{"formula": "SnGeSe2", "sg": "Pmc21", "case": "sheet, 2 layers", "xc": "rev-vdW-DF2", "average nearest-neighbor distance ⟨dNN⟩ [Å]": 2.634, "thickness between the outermost atoms [Å]": 8.451, "average layer spacing d_avg [Å]": 5.629}
{"formula": "WIrO4", "sg": "#14", "case": "(001) face, 7.8 Å thick film", "xc": "PBEsol", "average nearest-neighbor distance ⟨dNN⟩ [Å]": 1.895, "film thickness (nucleus to nucleus) [Å]": 6.505, "smallest interatomic separation [Å]": 1.812}
{"formula": "PbZnS2", "sg": "#160", "case": "(11-20) face, 5.8 Å thick film", "xc": "r2SCAN", "average nearest-neighbor distance ⟨dNN⟩ [Å]": 2.396, "film thickness (nucleus to nucleus) [Å]": 4.259, "smallest interatomic separation [Å]": 2.247}
{"formula": "Na3I2Br", "sg": "#187", "case": "(11-20) face, 6.5 Å thick film", "xc": "PBEsol", "average nearest-neighbor distance ⟨dNN⟩ [Å]": 2.953, "film thickness (nucleus to nucleus) [Å]": 4.513, "smallest interatomic separation [Å]": 2.804}
{"formula": "Nd2CuO4 (neodymium cuprate)", "sg": "#139", "case": "(100) face, 5.8 Å thick film", "xc": "PBEsol", "average nearest-neighbor distance ⟨dNN⟩ [Å]": 2.101, "film thickness (nucleus to nucleus) [Å]": 3.881, "smallest interatomic separation [Å]": 1.923}
{"formula": "Ag2Se (silver selenide)", "sg": "#63", "case": "(010) face, 7.8 Å thick film", "xc": "PBEsol", "average nearest-neighbor distance ⟨dNN⟩ [Å]": 2.502, "film thickness (nucleus to nucleus) [Å]": 7.345, "smallest interatomic separation [Å]": 2.474}
{"formula": "BaSi2 (barium disilicide)", "sg": "#191", "case": "(11-20) face, 8.1 Å thick film", "xc": "LDA", "average nearest-neighbor distance ⟨dNN⟩ [Å]": 2.700, "film thickness (nucleus to nucleus) [Å]": 6.641, "smallest interatomic separation [Å]": 2.345}
{"formula": "Ag3Al4", "sg": "#12", "case": "(100) face, 17.2 Å thick film", "xc": "PBEsol", "average nearest-neighbor distance ⟨dNN⟩ [Å]": 2.702, "film thickness (nucleus to nucleus) [Å]": 16.02, "smallest interatomic separation [Å]": 2.649}
{"formula": "IrCS4", "sg": "#14", "case": "(010) face, 8.5 Å thick film", "xc": "PBEsol", "average nearest-neighbor distance ⟨dNN⟩ [Å]": 1.875, "film thickness (nucleus to nucleus) [Å]": 7.584, "smallest interatomic separation [Å]": 1.577}
{"formula": "CdPbSeTe", "sg": "P3m1", "case": "(11-20) surface, 11.6 Å film", "xc": "PBEsol", "average nearest-neighbor distance ⟨dNN⟩ [Å]": 2.714, "film thickness (nucleus to nucleus) [Å]": 9.611, "smallest interatomic separation [Å]": 2.574}
{"formula": "In (indium)", "case": "thin film exposing the (110) face, thickness ≈ 15 Å, Al substituted for the outermost In", "xc": "PBE", "average nearest-neighbor distance ⟨dNN⟩ [Å]": 3.148, "thickness between the outermost atoms [Å]": 11.29, "shortest interatomic distance between a substituted site and the remainder of the film [Å]": 3.059}
{"formula": "CoNiAl2", "sg": "#51", "case": "(100) face, 6.1 Å thick film", "xc": "PBEsol", "average nearest-neighbor distance ⟨dNN⟩ [Å]": 2.414, "film thickness (nucleus to nucleus) [Å]": 4.319, "smallest interatomic separation [Å]": 2.374}
{"formula": "YScAl2N4", "sg": "#166", "case": "(11-20) face, 6.2 Å thick film", "xc": "PBEsol", "average nearest-neighbor distance ⟨dNN⟩ [Å]": 1.947, "film thickness (nucleus to nucleus) [Å]": 5.344, "smallest interatomic separation [Å]": 1.853}
{"formula": "WTe2", "sg": "Pmn21", "case": "sheet, 2 layers", "xc": "PBE+D3(BJ)", "average nearest-neighbor distance ⟨dNN⟩ [Å]": 2.742, "thickness between the outermost atoms [Å]": 10.99, "average layer spacing d_avg [Å]": 6.822}
{"formula": "Sc4AlGaN6", "sg": "C2/m", "case": "(010) surface, 9.2 Å film", "xc": "r2SCAN", "average nearest-neighbor distance ⟨dNN⟩ [Å]": 2.053, "film thickness (nucleus to nucleus) [Å]": 7.425, "smallest interatomic separation [Å]": 1.970}
{"formula": "MgZnTe2", "sg": "#156", "case": "(11-20) face, 4.4 Å thick film", "xc": "r2SCAN", "average nearest-neighbor distance ⟨dNN⟩ [Å]": 2.615, "film thickness (nucleus to nucleus) [Å]": 2.815, "smallest interatomic separation [Å]": 2.575}
{"formula": "Ni2GeSi", "sg": "#4", "case": "(001) face, 4.6 Å thick film", "xc": "LDA", "average nearest-neighbor distance ⟨dNN⟩ [Å]": 2.308, "film thickness (nucleus to nucleus) [Å]": 3.171, "smallest interatomic separation [Å]": 2.252}
{"formula": "TiSnSe4", "sg": "#12", "case": "free-standing 2D crystal, 2-layer slab", "xc": "PBE+D3(BJ)", "average nearest-neighbor distance ⟨dNN⟩ [Å]": 2.591, "thickness between the outermost atoms [Å]": 9.200, "average layer spacing d_avg [Å]": 5.993}
{"formula": "WMoSe4", "sg": "C2/m", "case": "sheet, 3 layers", "xc": "PBE+D3(BJ)", "average nearest-neighbor distance ⟨dNN⟩ [Å]": 2.530, "thickness between the outermost atoms [Å]": 16.14, "average layer spacing d_avg [Å]": 6.391}
{"formula": "Te8S", "sg": "C2", "case": "(100) surface, 7.4 Å film", "xc": "PBEsol", "average nearest-neighbor distance ⟨dNN⟩ [Å]": 2.703, "film thickness (nucleus to nucleus) [Å]": 5.651, "smallest interatomic separation [Å]": 2.430}
{"formula": "Sn (tin)", "sg": "#225", "case": "(111) face, 10.9 Å thick film", "xc": "PBEsol", "average nearest-neighbor distance ⟨dNN⟩ [Å]": 3.278, "film thickness (nucleus to nucleus) [Å]": 8.112, "smallest interatomic separation [Å]": 3.278}
{"formula": "FeCoNi", "sg": "#156", "case": "(11-20) face, 5.0 Å thick film", "xc": "PBE", "average nearest-neighbor distance ⟨dNN⟩ [Å]": 2.399, "film thickness (nucleus to nucleus) [Å]": 3.733, "smallest interatomic separation [Å]": 2.377}
{"formula": "TaNb3O8", "sg": "Cmmm", "case": "(010) surface, 10.5 Å film", "xc": "PBE", "average nearest-neighbor distance ⟨dNN⟩ [Å]": 1.973, "film thickness (nucleus to nucleus) [Å]": 9.593, "smallest interatomic separation [Å]": 1.859}
{"formula": "NaSn2As2", "sg": "#166", "case": "(11-20) face, 4.1 Å thick film", "xc": "PBE", "average nearest-neighbor distance ⟨dNN⟩ [Å]": 2.665, "film thickness (nucleus to nucleus) [Å]": 2.329, "smallest interatomic separation [Å]": 2.590}
{"formula": "L12 MnNi3", "sg": "#221", "case": "(111) face, 4.1 Å thick film", "xc": "PBE", "average nearest-neighbor distance ⟨dNN⟩ [Å]": 2.456, "film thickness (nucleus to nucleus) [Å]": 2.266, "smallest interatomic separation [Å]": 2.433}
{"formula": "TiMoN2", "sg": "P-3m1", "case": "(10-10) surface, 5.0 Å film", "xc": "PBE", "average nearest-neighbor distance ⟨dNN⟩ [Å]": 2.045, "film thickness (nucleus to nucleus) [Å]": 3.684, "smallest interatomic separation [Å]": 1.960}
{"formula": "GeNiSi", "sg": "#216", "case": "(110) face, 4.0 Å thick film", "xc": "PBE", "average nearest-neighbor distance ⟨dNN⟩ [Å]": 2.342, "film thickness (nucleus to nucleus) [Å]": 2.249, "smallest interatomic separation [Å]": 2.293}
{"formula": "GaPO4", "sg": "C2221", "case": "(110) surface, 9.7 Å film", "xc": "LDA", "average nearest-neighbor distance ⟨dNN⟩ [Å]": 1.586, "film thickness (nucleus to nucleus) [Å]": 7.129, "smallest interatomic separation [Å]": 1.517}
{"formula": "CsFe2SiAs", "sg": "#107", "case": "(100) face, 3.7 Å thick film", "xc": "PBEsol", "average nearest-neighbor distance ⟨dNN⟩ [Å]": 2.521, "film thickness (nucleus to nucleus) [Å]": 3.243, "smallest interatomic separation [Å]": 2.218}
{"formula": "PbZnSSe", "sg": "P63mc", "case": "(10-10) surface, 10.2 Å film", "xc": "r2SCAN", "average nearest-neighbor distance ⟨dNN⟩ [Å]": 2.490, "film thickness (nucleus to nucleus) [Å]": 11.41, "smallest interatomic separation [Å]": 2.306}
{"formula": "MgSn2O3", "sg": "#36", "case": "free-standing 2D crystal, 1-layer", "xc": "PBE+D3(BJ)", "average nearest-neighbor distance ⟨dNN⟩ [Å]": 2.060, "thickness between the outermost atoms [Å]": 7.541, "unit cell dimension a [Å]": 3.343, "lattice constant b [Å]": 5.832}
{"formula": "CoNiGeSi", "sg": "#11", "case": "(001) face, 17.6 Å thick film", "xc": "PBEsol", "average nearest-neighbor distance ⟨dNN⟩ [Å]": 2.271, "film thickness (nucleus to nucleus) [Å]": 16.30, "smallest interatomic separation [Å]": 2.233}